DFT results

- Zr5VRu4 in P4/mmm, (110) surface, 4.6 Å film: HISS (remark: not the ground state; doubtful) calculated band gap 0.00 eV
- Mn6CN2 in P-31m, (11-20) surface, 7.1 Å film: PBEsol+DMFT calculated band gap 0.00 eV